{"compound": "YGe₃", "space_group": "#63", "system": "-2% uniaxial strain parallel to [010]", "method": "optB86b-vdW", "electronic DOS in a window of about ±0.2 eV centered on the Fermi energy [states/eV per atom]": 0.326}
{"compound": "GaAg₃", "space_group": "#187", "method": "GAM", "mean atomic volume [Å³/atom]": 18.5}
{"compound": "InGaPAs", "space_group": "Pmm2", "method": "DFT-PBEsol", "theoretical Eg [eV]": 0.26}
{"compound": "SnPdY", "space_group": "#189", "method": "MS1", "remark": "doubtful: it includes the strain energy of another functional's geometry", "enthalpy of formation [eV per atom]": -1.07}
{"compound": "AlIn₅Sb₅As", "space_group": "#156", "method": "DFT-PBEsol", "enthalpy of formation [eV per atom]": -0.08}
{"compound": "YNaSSe", "space_group": "#160", "method": "DFT-HSE06", "enthalpy of formation [eV per atom]": -2.00}
{"compound": "Au₃La₃SbAs₂H₃", "space_group": "#146", "method": "DFT-PBEsol", "remark": "doubtful: the gap is so narrow that the bands may be inverted", "harmonic mean of the directional hole effective masses [m₀]": 0.154}
{"compound": "Sn₅GeSiC", "space_group": "#6", "method": "DFT-r2SCAN", "electronic DOS in a window of about ±0.4 eV centered on the Fermi energy [states/eV per atom]": 0.236}
{"compound": "NbNS", "space_group": "P21/c", "method": "DFT-r2SCAN", "theoretical Eg [eV]": 0.00}
{"compound": "Sc₄PAsBi₂", "space_group": "#10", "system": "at 1.5 GPa", "method": "DFT-PBEsol", "electronic DOS in a window of about ±0.2 eV centered on the Fermi energy [states/eV per atom]": 0.385}
{"compound": "AgKPo", "space_group": "#129", "method": "DFT-r2SCAN", "CBM effective mass [m₀]": 0.09}
{"compound": "Sn₂LiNaF₆", "space_group": "#146", "method": "DFT-PBEsol", "volumetric mass density [g/cc]": 4.160, "mean nearest-neighbour distance [Å]": 2.085, "cell parameter a [Å]": 5.955, "cell length c [Å]": 14.87, "mean bond length between the F site and its 4 nearest neighbours [Å]": 2.306}